gas-phase dissociation SnMe2(OMe)2 → SnMe2(OMe) + OCH3 by CCSD(T)//ωB97X-D3(BJ) (remark: not checked against measurements) -> bond strength (BDE, 0 K) 3.60 eV
the gas-phase dissociation LaPhCl2 → LaPhCl + Cl by CCSD(T)//ωB97X-D3(BJ) (remark: not checked against measurements) -> bond strength (BDE, 0 K) 5.28 eV
the gas-phase dissociation MnCp(CO)2(NH3) → MnCp(CO)2 + NH3 by ωB97M-V//ωB97X-D3(BJ) (remark: not checked against measurements; the double hybrid and the other functionals disagree; a ground state's spin is unsure) -> bond strength (BDE, 0 K) 0.99 eV
the gas-phase dissociation Ti(C5Me5)H3 → TiH3 + C5Me5 by r2SCAN-D4//ωB97X-D3(BJ) (remark: not checked against measurements) -> bond strength (BDE, 0 K) 3.92 eV
the gas-phase dissociation ScCl2(NHtBu) → ScCl2 + NHtBu by PBE0-D3(BJ)//ωB97X-D3(BJ) (remark: not checked against measurements) -> bond strength (BDE, 0 K) 4.17 eV
the gas-phase dissociation ScCp2Br → ScCp2 + Br by PBE0-D3(BJ)//ωB97X-D3(BJ) (remark: not checked against measurements) -> bond strength (BDE, 0 K) 4.33 eV
gas-phase dissociation CrCp(NH2) → CrCp + NH2 by PBE0-D3(BJ)//ωB97X-D3(BJ) (remark: not checked against measurements) -> bond strength (BDE, 0 K) 3.67 eV
gas-phase dissociation WO2(OMe)2 → WO(OMe)2 + O by CCSD(T)//ωB97X-D3(BJ) (remark: not checked against measurements) -> bond strength (BDE, 0 K) 6.89 eV
gas-phase dissociation MoCl5(OSiMe3) → MoCl5 + OSiMe3 by r2SCAN-D4//ωB97X-D3(BJ) (remark: not checked against measurements) -> bond strength (BDE, 0 K) 2.76 eV
gas-phase dissociation Ti(CH2Ph)Cl3 → TiCl3 + CH2Ph by B2GP-PLYP-D3(BJ)//ωB97X-D3(BJ) (remark: not checked against measurements; spin-contaminated) -> bond strength (BDE, 0 K) 2.21 eV
the gas-phase dissociation P(OEt)3 → P(OEt)2 + OEt by CCSD(T)//ωB97X-D3(BJ) (remark: not checked against measurements; a structure keeps a stray imaginary mode) -> bond strength (BDE, 0 K) 4.03 eV
gas-phase dissociation Pt(CO)3(PMe3) → Pt(CO)3 + PMe3 by PBE0-D3(BJ)//ωB97X-D3(BJ) (remark: not checked against measurements) -> bond strength (BDE, 0 K) 1.34 eV
gas-phase dissociation LaH(NMe2)2 → La(NMe2)2 + H by r2SCAN-D4//ωB97X-D3(BJ) (remark: not checked against measurements) -> bond strength (BDE, 0 K) 2.81 eV
gas-phase dissociation ZnHPh → ZnPh + H by CCSD(T)//ωB97X-D3(BJ) (remark: not checked against measurements) -> bond strength (BDE, 0 K) 3.40 eV
gas-phase dissociation VCl3(OtBu) → VCl3 + OtBu by B2GP-PLYP-D3(BJ)//ωB97X-D3(BJ) (remark: not checked against measurements) -> bond strength (BDE, 0 K) 3.86 eV
gas-phase dissociation Sn(iPr)(NMe2) → Sn(iPr) + NMe2 by CCSD(T)//ωB97X-D3(BJ) (remark: not checked against measurements) -> bond strength (BDE, 0 K) 2.84 eV